Zr3Se2Te4 (P-3m1, #164), As_Se, sublattice concentration 1/8 by rVV10 -> ΔE_sub 1.53 eV
YAuSi (P-6m2) by SevenNet-0 (machine-learned potential) -> isotropic shear modulus μ (Hill approximation) 21.79 GPa, VRH-averaged elastic modulus E 60.87 GPa, elastic tensor component C11 165.8 GPa, elastic tensor component C12 122.1 GPa, elastic tensor component C13 80.68 GPa, elastic tensor component C33 87.17 GPa
ordered GaP0.25Sb0.75 (P-43m, #215) by PET-OMat-S (machine-learned potential) -> atomic volume 27.6 Å³/atom
cesium potassium rhodium oxide CsK2RhO2 (I4/mmm, #139), neutral v_K, pure-element reservoirs, 30-atom supercell by DFT (PBEsol) -> defect formation energy 1.48 eV
Cs2AgCuBr6 (I4/mmm), (100) surface, 3.7 Å film by DFT (r2SCAN) -> γ_surf 0.19 J m⁻²
Ba2SrSeO6 (Fm-3m, #225), S_O, sublattice concentration 1/24 by LMBJ -> calculated largest gap near EF 3.557 eV, calculated energy gap between occupied and unoccupied states 3.557 eV
Sc4GeTe3 (Cmmm), In substituting for Ge, 1 in 4 by DFT (PBEsol) -> ΔE_sub 1.56 eV
2H-copper(I) aluminate, Te_Cu, sublattice concentration 1/8 by mBJ (remark: doubtful) -> total spin moment per cell 0.125 Bohr magnetons, maximum local spin moment 0.032 Bohr magnetons
BaFeP (P4/nmm), neutral Fe vacancy, 24-atom cell by DFT-LDA -> density of states N(E) averaged over approximately EF ± 0.4 eV 0.803 states/eV per atom
ScNiAlN (P4/nmm), (101) surface, 9.4 Å film by DFT-LDA -> work function φ 3.79 eV
Ru2AuAl3, (110) film, about 11 Å thick (on the ordered crystal's own axes) by DFT (r2SCAN) -> work function φ 4.79 eV
Mn-Fe-Sn compound MnFe2Sn (R-3m, #166), neutral v_Sn, pure-element reservoirs, 32-atom supercell by DFT (r2SCAN) (remark: doubtful: it includes the strain energy of another functional's geometry) -> defect formation energy -1.51 eV
Zr-Al-Fe-Au compound Zr2AlFe7Au2 (Pm, #6), pair in the far arrangement by hybrid DFT (HSE06) (remark: doubtful: it includes the strain energy of another functional's geometry) -> pair interaction energy (negative = attractive) -0.008 eV
strontium platinum palladium phosphide Sr2Pt2Pd2P3 (I-4m2, #119), (100) face, t_film = 8.3 Å by PET-MAD-S 1.6 (machine-learned potential) -> γ_surf 1.20 J m⁻²
Ba4SbBr5 (C2/m, #12), Te_Br (3-fold site), sublattice concentration 1/15 by DFT (r2SCAN) -> calculated largest gap near EF 1.918 eV, calculated energy gap between occupied and unoccupied states 0.000 eV
zincblende mercury(II) selenide, P_Hg, sublattice concentration 1/16 by DFT (r2SCAN) -> lattice parameter along the a axis 6.191 angstrom, average of the 4 shortest interatomic distances from the doping site 2.551 angstrom, relative variation of the volume per atom 0.350 %